the Ir2Co(100) surface (space group C2/m, no. 12) (18.6 Å film) was studied in GGA-PBEsol, where its DOS within ~0.2 eV of EF equals 1.271 states/eV per atom, its spin polarization near the Fermi level equals -6.60 % and its largest local magnetic moment (spin contribution) equals 1.471 μB.

Within HSE, Hf5CN4 (space group I4/mmm, no. 139) is found to have a DOS within ~0.2 eV of EF of 0.232 states/eV per atom.

Within SG4, the omega-phase titanium(10-11) surface (15.9 Å film) is found to have a DOS within ~0.2 eV of EF of 1.307 states/eV per atom.

the TaFe(110) surface (space group Pm-3m, no. 221) (8.6 Å film) was studied in r²SCAN, where its DOS within ~0.2 eV of EF equals 0.901 states/eV per atom, its spin polarization near the Fermi level equals 24.45 % and its largest local magnetic moment (spin contribution) equals 1.425 μB.

Within r²SCAN, the (100) surface of WCo2Ni (space group I-4m2) (5.3 Å film) (remark: doubtful) is found to have a DOS within ~0.2 eV of EF of 0.682 states/eV per atom, a spin polarization near the Fermi level of -18.15 % and a largest local magnetic moment (spin contribution) of 1.979 μB.

Within TASK, the Ti2Cu3Al(010) surface (space group Cmmm, no. 65) (6.3 Å film) is found to have a DOS within ~0.2 eV of EF of 0.578 states/eV per atom, a spin polarization near the Fermi level of 15.66 % and a largest local magnetic moment (spin contribution) of 0.850 μB.

Within HSE, the VNi5(100) surface (space group Cmmm, no. 65) (7.0 Å film) is found to have a DOS within ~0.2 eV of EF of 0.536 states/eV per atom.

Within r²SCAN+D3(BJ), the Y4Ag3Zn(110) surface (space group P4/mmm, no. 123) (5.0 Å film) (remark: doubtful) is found to have a DOS within ~0.2 eV of EF of 1.011 states/eV per atom.

The (110) surface of η-Mn3N2 (space group I4/mmm) (7.9 Å film) was studied in GGA-PBEsol (remark: not the ground state), where its DOS within ~0.2 eV of EF equals 0.802 states/eV per atom, its spin polarization near the Fermi level equals -3.18 % and its largest local magnetic moment (spin contribution) equals 2.180 μB.

TiIn2 (space group Cmmm, no. 65) was studied in r²SCAN, where its DOS within ~0.2 eV of EF equals 0.466 states/eV per atom.

Within GGA-PBEsol, the Ta2NbP(010) surface (space group Cmcm, no. 63) (14.4 Å film) is found to have a DOS within ~0.2 eV of EF of 0.697 states/eV per atom.

the SrRh2Ga2(100) surface (space group P4/nmm, no. 129) (8.7 Å film) was studied in r²SCAN (remark: doubtful), where its DOS within ~0.2 eV of EF equals 0.385 states/eV per atom.

the TiTa2NbMo4(11-20) surface (space group R-3m, no. 166) (9.0 Å film) was studied in r²SCAN+SOC, where its DOS within ~0.2 eV of EF equals 0.913 states/eV per atom.

Within optPBE-vdW, SrPdNiAl5 (space group Imm2, no. 44) is found to have a DOS within ~0.2 eV of EF of 0.333 states/eV per atom.

The (110) surface of BaSc4Al5 (space group P4/mmm) (9.8 Å film) was studied in rev-vdW-DF2, where its DOS within ~0.2 eV of EF equals 0.712 states/eV per atom.

Within GGA-PBEsol, the Ag5Te2Se(010) surface (space group C2/c, no. 15) (13.4 Å film) is found to have a DOS within ~0.2 eV of EF of 0.432 states/eV per atom.

RhPdBi4 (space group P4/mmm, no. 123) was studied in r²SCAN+SOC, where its DOS within ~0.2 eV of EF equals 0.463 states/eV per atom.

Within optB88-vdW, a slab model of the (10-10) surface of La2PdAl6 (about 10 Å thick (on the ordered crystal's own axes), with Ga for the outermost Al) is found to have a DOS within ~0.2 eV of EF of 0.468 states/eV per atom.

Within LDA, the Zr3VIn2C2(11-20) surface (space group P3m1, no. 156) (4.9 Å film) is found to have a DOS within ~0.2 eV of EF of 0.767 states/eV per atom.

Within WC, YPd2Si2 (space group I4/mmm) is found to have a DOS within ~0.2 eV of EF of 0.507 states/eV per atom.

The (110) surface of Zr3Zn4In2 (space group C2/m) (7.9 Å film) was studied in GGA-PBEsol, where its DOS within ~0.2 eV of EF equals 0.902 states/eV per atom.

Within HSE12, a (11-20) film of HfN (about 8 Å thick, with Ti for the outermost Hf) is found to have a DOS within ~0.2 eV of EF of 0.221 states/eV per atom.

Within r²SCAN+rVV10, a two-dimensional (2D) nanosheet of 1T-tantalum carbosulfide (1 layer) is found to have a DOS within ~0.2 eV of EF of 0.268 states/eV per atom.

The (100) surface of La2AlSi (space group P21/m) (17.5 Å film) was studied in GGA-PBEsol, where its DOS within ~0.2 eV of EF equals 1.057 states/eV per atom.